Computed values

monoclinic Br₂ClNbO [C2, no. 5] / r²SCAN+D3(BJ) (remark: without LO-TO splitting) / highest phonon wavenumber at q = 0 (without LO–TO splitting): 650 1/cm